Mg-Zr-In compound MgZrIn₂ in No. 139
functional: r2SCAN
electric field gradient (EFG) V_zz at magnesium nuclei: 1.20 ×10²¹ V/m²
asymmetry parameter of the electric field gradient at Mg: 0.07
magnitude of C_Q(Mg): 5.78 MHz
highest Mg NQR frequency: 1.73 MHz
electric field gradient (EFG) V_zz at zirconium nuclei: 0.75 ×10²¹ V/m²
asymmetry parameter of the electric field gradient at Zr: 0.00

potassium indium fluoride (K₃InF₆) in No. 201
functional: r2SCAN
closest In–F contact distance: 2.08 Å
closest K–F contact distance: 2.55 Å

C₄H₆CdClN₃O₃S in No. 2
functional: r2SCAN+rVV10
band gap pressure coefficient: -49.3 meV/GPa
calculated dE_g/d ln V: 1.32 eV
calculated rate of change of the minimum vertical gap with the natural logarithm of volume: 1.36 eV
hydrostatic bulk modulus: 26.9 GPa

lanthanum nickel silicide (La₃Ni₉Si₂) in No. 71
functional: r2SCAN
number of 5d electrons per lanthanum atom in filled states: 2.3
mean energy of the filled lanthanum 5d states measured from the Fermi level: -2.69 eV
number of 4f electrons per lanthanum atom in filled states: 0.2
mean energy of the filled lanthanum 4f states measured from the Fermi level: -1.86 eV
number of 3d electrons per nickel atom in filled states: 8.9
mean energy of the filled nickel 3d states measured from the Fermi level: -1.98 eV